First-principles data

Compound & System & Method & Remark & Result \\
\hline
amorphous Si3N4 with 4.3 NH2 and 4.3 NH per nm² & reaction [C5H7O2]* + RuO4 → [C5H7O2]O2RuO2* at a full inhibitor layer of acetylacetone (enol) (bound by Hacac + NH2* → C5H7O2* + NH3; 3.4 per nm²), 1.16 nm² cell & HSE06-D3(BJ)//r2SCAN+rVV10 & not checked against measurements; its edge-sharing tetrahedra may be unusually reactive; one patch of a glass that a learned potential made; the slab has a lower form & transition-state energy referenced to the reactants at infinite separation -0.25 eV; activation barrier from the adsorbed state 0.15 eV; adsorbed-product state energy with respect to the isolated reactants -2.50 eV \\
a-SiO₂ with a surface OH coverage of 4.1 per nm² & reaction WF6 → WF5* + F* at a full inhibitor layer of acetic acid (bound by AcOH + OH* → C2H3O2* + H2O; 3.4 per nm²), less one molecule per cell,, 1.45 nm² cell & optB88-vdW//r2SCAN+rVV10 & not checked against measurements; one patch of a glass that a learned potential made; the slab has a lower form & transition-state energy referenced to the reactants at infinite separation 0.87 eV; activation barrier from the adsorbed state 1.39 eV; inhibitor-induced shift in transition-state energy (inhibited minus uninhibited surface, each at its best site) 0.48 eV; adsorbed-product state energy with respect to the isolated reactants -0.16 eV \\
clean tungsten (110) surface & reaction HfCp(OMe)3 → C8H13HfO3* + H* (by C-H scission; HfCp(OMe)3 = (cyclopentadienyl)trimethoxohafnium) at a full inhibitor layer of acetylacetone (enol) (bound by Hacac → C5H7O2* + ½ H2; 2.7 per nm²), 1.48 nm² cell & r2SCAN+rVV10 & not checked against measurements & transition-state energy referenced to the reactants at infinite separation 0.75 eV; activation barrier from the adsorbed state 1.42 eV; inhibitor-induced shift in transition-state energy (inhibited minus uninhibited surface, each at its best site) 4.05 eV; adsorbed-product state energy with respect to the isolated reactants 0.03 eV \\
clean ruthenium (0001) surface & reaction Ru(tmm)(CO)3 → C7H5O3Ru* + H* (by C-H scission; Ru(tmm)(CO)3 = tricarbonyl(trimethylenemethane)ruthenium) at a full inhibitor layer of HCOOH (bound by HCOOH → CHO2* + ½ H2; 7.6 per nm²), less one molecule per cell,, 1.57 nm² cell & rev-vdW-DF2//r2SCAN+rVV10 & not checked against measurements; an unconfirmed saddle; the inhibitors move aside, over an unknown barrier & transition-state energy referenced to the reactants at infinite separation 1.19 eV; activation barrier from the adsorbed state 1.74 eV; inhibitor-induced shift in transition-state energy (inhibited minus uninhibited surface, each at its best site) 4.23 eV \\